Compound	Symmetry	Method	Remark	Bulk modulus [GPa]
CuCdF5	C2/m, no. 12	SevenNet-0 (machine-learned potential)	-	35
Rb3RhH6	Fm-3m, no. 225	PET-OMat-S (machine-learned potential)	-	21
BaAu2	P6/mmm, no. 191	vdW-DF	-	45
MgTiAu4	Cmmm	SevenNet-0 (machine-learned potential)	-	119
FeSbP	Pmn21, no. 31	SevenNet-l3i5 (machine-learned potential)	-	109
Sc2Zn5Ga	Amm2	MACE-MPA-0 (machine-learned potential)	-	70
Ce3FeIn	Pm-3m, no. 221	PET-OMat-S (machine-learned potential)	-	57
LaCuAl4Ge2	R-3m	r2SCAN	-	86
Ag4Cl2IBr	Ama2, no. 40	PET-MAD-S 1.6 (machine-learned potential)	-	24
NbAuGa	P-6m2, no. 187	PBEsol	-	178
GaIn3AlN5	Imm2, no. 44	SevenNet-l3i5 (machine-learned potential)	-	144
TiMo6	Fmmm, no. 69	PET-OMAD-S (machine-learned potential)	-	229
Pt5Au	P4/mmm	EAM (force field)	-	236
Cs2LuScTe4	R-3m, no. 166	PBEsol	-	31
Mn2Ni2Al7	C2/m, no. 12	PET-OMat-S (machine-learned potential)	-	132
Mn4Co2PbSi	P-4m2, no. 115	PET-OMat-S (machine-learned potential)	doubtful: it relaxed to a cell whose proportions differ from the given one's by over 8%	87